Relaxed structures from a DFT study of P on B's site at the B core of the 30° Shockley partial in BAs (F-43m)

They can include metastable forms and reference structures, such as a clean host or a free molecule. Learned potentials proposed many of the starting structures, and made any amorphous part.

The defect in the perfect supercell (As288B287P, charge -2), relaxed in r2SCAN:
576
Lattice="17.5808 -16.5754 0 17.5808 16.5754 0 0 0 13.5337" pbc="T T T"
As 17.582 -14.502 0
B 19.534 -13.814 0
As 13.674 -11.738 -0.001
As 19.532 -11.743 0.001
B 21.483 -11.056 0.001
B 15.628 -11.049 0
As 9.767 -8.978 -0.001
As 15.626 -8.978 0
As 21.48 -8.983 0.004
B 11.72 -8.288 -0.001
B 17.579 -8.288 0
B 23.431 -8.295 0.006
As 11.72 -6.216 -0.001
As 17.576 -6.217 0.001
As 23.402 -6.219 0.019
B 7.816 -5.526 -0.001
B 13.672 -5.527 0
B 19.527 -5.526 0.002
B 25.341 -5.525 0.031
As 7.815 -3.454 0
As 13.673 -3.455 0
As 19.532 -3.454 0.001
As 25.392 -3.453 0.001
B 3.909 -2.764 0
B 9.768 -2.764 0
B 15.627 -2.766 0
B 21.485 -2.762 0.001
B 27.332 -2.721 0.024
As 3.907 -0.693 0
As 9.768 -0.693 0
As 15.628 -0.694 0.001
As 21.486 -0.691 0.001
As 27.339 -0.66 0.011
As 33.214 -0.686 0
B 0.004 0 0
B 5.861 -0.003 0
B 11.721 -0.003 0.001
B 17.581 -0.002 0.001
B 23.44 0.001 0
B 29.305 0.008 0.001
As 5.859 2.068 0
As 11.721 2.068 0.001
As 17.582 2.069 0.001
As 23.441 2.073 -0.001
As 29.303 2.078 0.001
B 7.813 2.756 0.002
B 13.676 2.755 0.001
B 19.535 2.761 0
B 25.393 2.767 0
B 31.257 2.767 -0.001
As 7.81 4.826 0.002
As 13.679 4.824 0.004
As 19.536 4.833 0.001
As 25.394 4.838 -0.001
B 9.765 5.516 0.004
B 15.63 5.52 0.002
B 21.489 5.525 0
B 27.348 5.526 -0.001
As 9.765 7.585 0.003
As 15.633 7.592 0.002
As 21.49 7.597 0
B 11.735 8.232 0.022
B 17.586 8.286 0.001
B 23.443 8.288 0
As 17.591 10.357 0.003
As 23.444 10.36 0
B 19.542 11.049 0.001
B 13.73 11.051 0.021
As 19.538 13.121 0
B 15.635 13.815 0.001
As 11.865 10.255 0.213
B 16.604 -13.813 1.691
As 16.602 -11.741 1.692
As 22.463 -11.743 1.693
B 18.554 -11.052 1.693
B 12.697 -11.049 1.691
As 12.696 -8.978 1.691
As 18.552 -8.98 1.694
As 24.414 -8.982 1.695
B 8.791 -8.287 1.691
B 14.649 -8.288 1.692
B 20.504 -8.29 1.695
As 8.791 -6.216 1.691
As 14.647 -6.217 1.692
As 20.493 -6.217 1.7
As 26.368 -6.218 1.693
B 10.743 -5.526 1.691
B 16.6 -5.527 1.693
B 22.435 -5.525 1.708
B 28.323 -5.526 1.728
As 4.886 -3.453 1.692
As 10.744 -3.454 1.692
As 16.602 -3.456 1.692
As 22.458 -3.453 1.694
As 28.325 -3.454 1.687
B 6.838 -2.764 1.692
B 12.697 -2.765 1.692
B 18.555 -2.764 1.692
B 24.415 -2.761 1.692
B 30.281 -2.763 1.69
As 0.98 -0.69 1.692
As 6.837 -0.693 1.692
As 12.697 -0.694 1.692
As 18.557 -0.692 1.692
As 24.415 -0.687 1.693
As 30.28 -0.689 1.691
B 2.932 0 1.693
B 8.791 -0.004 1.693
B 14.652 -0.005 1.692
B 20.51 0 1.692
B 26.363 0.021 1.702
B 32.233 0 1.691
As 2.93 2.071 1.692
As 8.79 2.067 1.693
As 14.653 2.066 1.693
As 20.512 2.071 1.692
As 26.367 2.085 1.696
As 32.232 2.072 1.691
B 4.883 2.761 1.692
B 10.744 2.756 1.694
B 16.606 2.759 1.693
B 22.464 2.763 1.692
B 28.323 2.767 1.692
As 10.745 4.825 1.696
As 16.607 4.831 1.694
As 22.465 4.835 1.692
As 28.324 4.837 1.691
B 6.836 5.521 1.693
B 12.706 5.495 1.704
B 18.56 5.523 1.693
B 24.417 5.527 1.691
As 12.71 7.561 1.712
As 18.562 7.595 1.693
As 24.419 7.599 1.691
B 8.789 8.282 1.693
B 14.66 8.279 1.696
B 20.514 8.287 1.692
As 14.687 10.356 1.711
As 20.517 10.359 1.692
B 16.633 11.05 1.704
B 22.468 11.05 1.691
As 16.612 13.123 1.694
B 18.563 13.813 1.692
As 17.581 -14.504 3.383
B 19.534 -13.814 3.383
As 13.673 -11.741 3.383
As 19.533 -11.742 3.384
B 15.626 -11.051 3.383
B 21.486 -11.052 3.384
As 9.767 -8.977 3.383
As 15.624 -8.979 3.384
As 21.485 -8.98 3.385
B 11.72 -8.288 3.383
B 17.576 -8.29 3.385
B 23.437 -8.29 3.384
As 11.719 -6.217 3.383
As 17.572 -6.218 3.387
As 23.433 -6.217 3.385
B 7.817 -5.526 3.383
B 13.67 -5.527 3.383
B 19.521 -5.527 3.388
B 25.39 -5.527 3.385
As 7.815 -3.454 3.383
As 13.673 -3.456 3.383
As 19.53 -3.455 3.385
As 25.393 -3.454 3.381
As 31.258 -3.452 3.383
B 3.911 -2.763 3.384
B 9.768 -2.765 3.384
B 15.626 -2.766 3.383
B 21.484 -2.762 3.385
B 27.347 -2.761 3.38
As 3.909 -0.691 3.384
As 9.768 -0.694 3.384
As 15.628 -0.695 3.384
As 21.485 -0.689 3.385
As 27.347 -0.686 3.382
As 33.211 -0.691 3.382
B 0.003 0 3.383
B 5.862 -0.001 3.384
B 11.721 -0.004 3.384
B 17.58 -0.002 3.384
B 23.439 0.001 3.384
B 29.302 0.001 3.382
As 5.861 2.07 3.384
As 11.722 2.066 3.386
As 17.582 2.069 3.384
As 23.44 2.074 3.384
As 29.301 2.073 3.382
B 13.678 2.75 3.389
B 7.814 2.759 3.385
B 19.535 2.762 3.384
B 25.392 2.772 3.385
B 31.255 2.763 3.382
As 7.814 4.831 3.385
As 13.681 4.817 3.392
As 19.536 4.833 3.384
As 25.393 4.841 3.385
B 9.767 5.52 3.385
B 15.631 5.519 3.387
B 21.489 5.525 3.383
B 27.347 5.527 3.383
As 9.766 7.592 3.386
As 15.635 7.591 3.388
As 21.491 7.597 3.383
B 11.721 8.279 3.389
B 17.588 8.285 3.386
B 23.444 8.29 3.382
As 11.725 10.355 3.403
As 17.599 10.358 3.39
As 23.445 10.361 3.382
B 19.548 11.05 3.388
B 13.681 11.051 3.387
As 19.54 13.121 3.384
B 15.631 13.812 3.383
B 16.604 -13.813 5.075
As 16.602 -11.742 5.075
As 22.463 -11.742 5.076
B 12.695 -11.05 5.074
B 18.556 -11.051 5.075
As 12.695 -8.979 5.075
As 18.554 -8.979 5.075
As 24.416 -8.979 5.077
B 8.79 -8.286 5.074
B 14.647 -8.289 5.075
B 20.507 -8.289 5.076
As 8.791 -6.215 5.075
As 14.644 -6.217 5.075
As 20.504 -6.217 5.075
As 26.368 -6.217 5.076
B 10.743 -5.526 5.075
B 16.594 -5.527 5.075
B 22.46 -5.526 5.076
B 28.321 -5.523 5.077
As 4.887 -3.453 5.075
As 10.744 -3.455 5.075
As 16.601 -3.456 5.075
As 22.463 -3.454 5.075
As 28.325 -3.451 5.073
B 6.84 -2.763 5.075
B 12.697 -2.766 5.075
B 18.554 -2.764 5.075
B 24.416 -2.762 5.074
B 30.279 -2.761 5.073
As 0.979 -0.691 5.075
As 6.838 -0.691 5.075
As 12.698 -0.695 5.076
As 18.556 -0.692 5.076
As 24.417 -0.69 5.074
As 30.278 -0.689 5.074
B 2.932 0 5.075
B 8.792 -0.002 5.076
B 14.653 -0.008 5.076
B 20.508 0.001 5.075
B 26.369 0.003 5.073
B 32.232 0 5.074
As 2.93 2.072 5.075
As 8.791 2.069 5.076
As 14.655 2.06 5.077
As 20.511 2.072 5.076
As 26.369 2.077 5.073
As 32.231 2.072 5.074
B 4.884 2.761 5.075
B 10.745 2.758 5.077
B 16.607 2.757 5.077
B 22.463 2.764 5.075
B 28.323 2.765 5.073
As 10.745 4.83 5.077
As 16.609 4.829 5.077
As 22.465 4.837 5.075
As 28.323 4.836 5.074
B 6.837 5.524 5.076
B 12.701 5.516 5.078
B 18.562 5.522 5.076
B 24.416 5.533 5.074
As 12.701 7.589 5.078
As 18.565 7.595 5.076
As 24.418 7.602 5.074
B 8.789 8.286 5.077
B 14.655 8.285 5.077
B 20.517 8.287 5.075
As 14.66 10.359 5.077
As 20.524 10.36 5.075
B 16.614 11.049 5.075
B 22.473 11.051 5.075
As 16.609 13.122 5.074
B 18.561 13.813 5.075
As 17.581 -14.503 6.766
B 19.535 -13.813 6.766
As 13.673 -11.741 6.765
As 19.534 -11.742 6.767
B 15.625 -11.051 6.766
B 21.486 -11.052 6.767
As 9.767 -8.977 6.766
As 15.625 -8.98 6.766
As 21.485 -8.979 6.767
B 11.719 -8.288 6.766
B 17.576 -8.289 6.766
B 23.439 -8.289 6.768
As 11.719 -6.217 6.767
As 17.572 -6.218 6.764
As 23.433 -6.217 6.767
B 7.817 -5.525 6.767
B 13.671 -5.527 6.767
B 19.521 -5.527 6.763
B 25.39 -5.526 6.767
As 7.815 -3.454 6.767
As 13.673 -3.456 6.767
As 19.53 -3.454 6.766
As 25.393 -3.452 6.767
As 31.258 -3.451 6.765
B 3.911 -2.762 6.766
B 9.768 -2.765 6.767
B 15.626 -2.766 6.768
B 21.483 -2.762 6.765
B 27.346 -2.758 6.763
As 3.909 -0.691 6.767
As 9.768 -0.693 6.767
As 15.628 -0.696 6.768
As 21.485 -0.69 6.765
As 27.345 -0.683 6.763
As 33.211 -0.69 6.766
B 0.002 0 6.766
B 5.862 -0.001 6.767
B 11.722 -0.004 6.767
B 17.58 -0.003 6.768
B 23.438 0.002 6.764
B 29.301 0.003 6.765
As 5.861 2.071 6.767
As 11.722 2.067 6.768
As 17.582 2.069 6.769
As 23.44 2.075 6.765
As 29.3 2.074 6.765
B 7.814 2.76 6.767
B 13.678 2.752 6.766
B 19.535 2.762 6.768
B 25.391 2.774 6.761
B 31.254 2.763 6.765
As 7.814 4.832 6.768
As 13.68 4.821 6.765
As 19.537 4.833 6.768
As 25.392 4.842 6.763
B 9.767 5.522 6.769
B 15.631 5.52 6.768
B 21.489 5.526 6.767
B 27.347 5.528 6.765
As 9.766 7.594 6.769
As 15.634 7.593 6.767
As 21.491 7.597 6.767
B 11.72 8.282 6.768
B 17.588 8.286 6.766
B 23.443 8.29 6.767
As 11.724 10.358 6.753
As 17.598 10.359 6.762
As 23.445 10.361 6.768
B 19.547 11.05 6.764
B 13.68 11.052 6.767
As 19.54 13.122 6.766
B 15.632 13.814 6.766
B 22.435 -5.525 8.444
B 28.32 -5.52 8.428
B 26.36 0.026 8.441
As 26.365 2.088 8.449
As 12.71 7.572 8.447
As 14.685 10.359 8.445
B 16.633 11.052 8.45
B 16.604 -13.813 8.457
As 16.602 -11.741 8.458
As 22.463 -11.743 8.459
B 18.555 -11.052 8.458
B 12.696 -11.048 8.457
As 12.696 -8.977 8.458
As 18.553 -8.98 8.458
As 24.415 -8.981 8.459
B 8.79 -8.287 8.458
B 14.649 -8.288 8.458
B 20.505 -8.289 8.457
As 8.791 -6.216 8.459
As 14.648 -6.217 8.458
As 20.493 -6.217 8.451
As 26.367 -6.215 8.461
B 10.743 -5.526 8.459
B 16.6 -5.527 8.458
As 4.885 -3.453 8.459
As 10.744 -3.454 8.459
As 16.603 -3.456 8.459
As 22.457 -3.453 8.456
As 28.325 -3.447 8.454
B 6.838 -2.764 8.458
B 12.697 -2.765 8.459
B 18.556 -2.765 8.459
B 24.412 -2.76 8.456
B 30.281 -2.759 8.457
As 0.98 -0.689 8.457
As 6.837 -0.693 8.459
As 12.698 -0.694 8.459
As 18.557 -0.693 8.459
As 24.414 -0.685 8.455
As 30.279 -0.686 8.456
B 2.932 0 8.458
B 8.791 -0.003 8.458
B 14.652 -0.005 8.46
B 20.51 -0.001 8.458
B 32.234 0.002 8.457
As 2.93 2.071 8.458
As 8.791 2.068 8.459
As 14.653 2.066 8.46
As 20.512 2.071 8.459
As 32.232 2.074 8.457
B 4.884 2.761 8.459
B 10.745 2.757 8.46
B 16.606 2.759 8.46
B 22.464 2.764 8.458
B 28.323 2.768 8.455
As 10.744 4.827 8.459
As 16.608 4.831 8.46
As 22.465 4.835 8.458
As 28.323 4.838 8.456
B 6.836 5.522 8.46
B 12.704 5.503 8.453
B 18.56 5.523 8.459
B 24.417 5.528 8.457
As 18.562 7.595 8.459
As 24.418 7.599 8.458
B 8.789 8.285 8.462
B 14.66 8.282 8.458
B 20.515 8.287 8.458
As 20.517 10.359 8.458
B 22.468 11.05 8.459
As 16.613 13.124 8.456
B 18.563 13.814 8.457
As 11.851 10.279 9.961
As 17.582 -14.502 10.149
B 19.534 -13.815 10.149
As 13.674 -11.738 10.149
As 19.532 -11.742 10.15
B 15.628 -11.049 10.149
As 9.767 -8.978 10.15
As 15.626 -8.978 10.149
As 21.481 -8.983 10.149
B 11.72 -8.288 10.15
B 23.432 -8.295 10.148
As 23.402 -6.218 10.134
B 19.527 -5.526 10.149
B 25.339 -5.524 10.12
As 25.389 -3.451 10.146
As 31.266 -3.446 10.148
B 21.485 -2.762 10.15
B 27.329 -2.715 10.116
As 3.908 -0.692 10.15
As 21.487 -0.691 10.15
As 27.337 -0.656 10.13
As 33.214 -0.685 10.149
B 0.004 0.002 10.149
B 23.439 0.001 10.149
B 29.304 0.009 10.145
As 23.441 2.074 10.149
As 29.302 2.079 10.146
B 25.393 2.769 10.147
B 31.257 2.767 10.148
As 25.393 4.838 10.149
B 27.347 5.526 10.149
B 11.732 8.244 10.139
As 17.591 10.358 10.149
B 13.728 11.058 10.136
B 15.636 13.817 10.148
B 21.484 -11.055 10.15
B 17.579 -8.288 10.15
As 11.72 -6.217 10.15
As 17.576 -6.217 10.15
B 7.815 -5.526 10.15
B 13.673 -5.527 10.15
As 7.815 -3.454 10.15
As 13.674 -3.455 10.15
As 19.532 -3.454 10.15
B 3.909 -2.764 10.15
B 9.768 -2.764 10.15
B 15.627 -2.766 10.151
As 9.768 -0.693 10.15
As 15.628 -0.694 10.151
B 5.86 -0.003 10.15
B 11.721 -0.003 10.151
B 17.581 -0.002 10.151
As 5.859 2.068 10.151
As 11.722 2.068 10.152
As 17.582 2.069 10.151
B 7.814 2.757 10.15
B 13.676 2.756 10.152
B 19.535 2.761 10.151
As 7.81 4.827 10.151
As 13.678 4.826 10.151
As 19.536 4.834 10.151
B 9.766 5.518 10.151
B 15.63 5.521 10.152
B 21.489 5.525 10.15
As 9.766 7.59 10.155
As 15.634 7.593 10.152
As 21.49 7.597 10.15
B 17.586 8.286 10.151
B 23.443 8.288 10.15
As 23.444 10.36 10.15
B 19.541 11.05 10.15
As 19.538 13.121 10.15
B 16.61 -13.803 11.841
As 22.452 -11.757 11.843
As 16.607 -11.736 11.842
B 12.697 -11.05 11.841
B 18.559 -11.048 11.842
As 12.696 -8.978 11.841
As 18.556 -8.977 11.842
As 24.389 -9.015 11.845
B 8.79 -8.287 11.841
B 14.649 -8.288 11.841
B 20.508 -8.288 11.843
As 26.059 -6.333 11.842
As 8.791 -6.216 11.842
As 14.648 -6.217 11.842
As 20.502 -6.216 11.843
B 10.743 -5.526 11.842
B 16.601 -5.527 11.842
B 22.453 -5.524 11.843
As 4.885 -3.454 11.842
As 10.744 -3.455 11.842
As 16.603 -3.455 11.843
As 22.461 -3.452 11.842
As 28.334 -3.147 11.83
B 6.838 -2.763 11.842
B 12.697 -2.765 11.842
B 18.556 -2.764 11.843
B 24.416 -2.762 11.841
B 30.321 -2.714 11.839
As 0.977 -0.693 11.842
As 6.837 -0.692 11.842
As 12.698 -0.694 11.843
As 18.558 -0.693 11.843
As 24.416 -0.689 11.84
As 30.302 -0.656 11.84
B 2.929 -0.004 11.841
B 8.791 -0.002 11.842
B 14.652 -0.005 11.843
B 20.511 -0.001 11.842
B 26.366 0.009 11.84
B 32.252 0.025 11.841
As 2.926 2.065 11.842
As 8.79 2.068 11.843
As 14.653 2.066 11.843
As 20.512 2.071 11.842
As 26.368 2.079 11.84
As 32.242 2.088 11.841
B 4.876 2.752 11.843
B 10.745 2.758 11.843
B 16.606 2.759 11.843
B 22.465 2.763 11.842
B 28.324 2.765 11.84
As 10.744 4.83 11.844
As 16.607 4.831 11.843
As 22.465 4.835 11.842
As 28.324 4.836 11.841
B 6.818 5.495 11.843
B 12.702 5.514 11.843
B 18.56 5.523 11.843
B 24.417 5.527 11.841
As 12.704 7.584 11.845
As 18.562 7.595 11.843
As 24.418 7.598 11.842
B 8.755 8.23 11.844
B 14.658 8.283 11.844
B 20.514 8.287 11.843
As 14.667 10.357 11.844
As 20.517 10.359 11.843
B 16.616 11.048 11.843
B 22.468 11.05 11.842
As 16.608 13.122 11.841
B 18.56 13.812 11.842
P 28.302 -5.525 11.859
As 31.264 -3.452 13.532
